Computed values

Calculations on IrAlO4 (space group Pmmm) (Pmmm order with 50% unlike pairs) with r2SCAN-L (remark: doubtful: it includes the strain energy of another functional's geometry) yield an energy relative to the ordered I41md structure of 62.06 meV per atom. Calculations on TiIrO4 (space group Pmmm) with DFT-HSE06 (remark: doubtful: it includes the strain energy of another functional's geometry) yield an energy relative to the ordered I41md structure of -27.07 meV per atom. Calculations on orthorhombic GeSnC (space group F222, #22) with DFT-HSE06 (remark: doubtful: it includes the strain energy of another functional's geometry) yield an energy relative to the ordered I41md structure of 3.284 meV per atom. With MACE-MPA-0 (machine-learned potential), we obtain for Zr4NO (space group P-421m) an energy relative to the ordered I41md structure of -9.754 meV per atom. Calculations on orthorhombic AlPtO4 (space group Cmmm, #65) with OFR2 (remark: doubtful: it includes the strain energy of another functional's geometry) yield an energy relative to the ordered I41md structure of 16.28 meV per atom. With DFT-HSE06, we obtain for orthorhombic SnZrO4 (space group Pmm2, #25) an energy relative to the ordered I41md structure of -11.89 meV per atom. With RPA@r2SCAN, we obtain for tetragonal WSiO4 (space group I41md, #109) (Imm2 configuration) (remark: doubtful: a label or description may not fit the structure that was computed) an energy relative to the ordered I41md structure of -0.018 meV per atom. With CHGNet 0.3.0 (machine-learned potential), we obtain for orthorhombic MoGeO4 (space group Pmmm, #47) an energy relative to the ordered I41md structure of 26.39 meV per atom.